Computed values

SevenNet-l3i5 (machine-learned potential) gives BiIn5Cu2Ni2 (P3m1, #156) (remark: without LO-TO splitting) a top zone-centre optical mode of 170 cm^-1.
MACE-MPA-0 (machine-learned potential) predicts that Cu6Si2O7 (C2/m, #12) (remark: without LO-TO splitting) has a top zone-centre optical mode of 1094 cm^-1.
r2SCAN gives TlLu3C (Pm-3m, #221) (remark: without LO-TO splitting) a top zone-centre optical mode of 407 cm^-1.
GFN1-xTB (tight binding) gives Al2In3BP6 (P3m1, #156) (remark: without LO-TO splitting) a top zone-centre optical mode of 621 cm^-1.
SevenNet-l3i5 (machine-learned potential) gives AlZnCuSe3 (Cm, #8) (remark: without LO-TO splitting) a top zone-centre optical mode of 353 cm^-1.
MACE-MPA-0 (machine-learned potential) predicts that CaPb3O4 (Cmmm, #65) (remark: without LO-TO splitting) has a top zone-centre optical mode of 409 cm^-1.
PET-OMat-S (machine-learned potential) gives SnCs2F2I4 (I4/mmm, #139) (remark: without LO-TO splitting) a top zone-centre optical mode of 492 cm^-1.
PET-OMat-S (machine-learned potential) predicts that Fe2ReSi3 (Cmmm, #65) (remark: without LO-TO splitting) has a top zone-centre optical mode of 421 cm^-1.